Simulation summary

We ran r²SCAN+rVV10 on a free-standing (111) film of 6 cation layers cut from monoclinic (P21/c) Hf0.5Zr0.5O2 (Hf and Zr in alternate planes, bare, doped with 1 Si for Hf per 49 Å² cell, dopants in the outermost cation layer) (remark: not checked against measurements; includes a lasting rearrangement of the host) and found that its mean Δ bond vector, doped vs undoped, in cation layer 1 from the dopant-side face is 0.60 Å, its mean Δ bond vector, doped vs undoped, in cation layer 2 from the dopant-side face is 0.14 Å, its mean Δ bond vector, doped vs undoped, in cation layer 3 from the dopant-side face is 0.05 Å, its mean Δ bond vector, doped vs undoped, in cation layer 4 from the dopant-side face is 0.02 Å, its mean Δ bond vector, doped vs undoped, in cation layer 5 from the dopant-side face is 0.01 Å and its mean Δ bond vector, doped vs undoped, in cation layer 6 from the dopant-side face is 0.00 Å.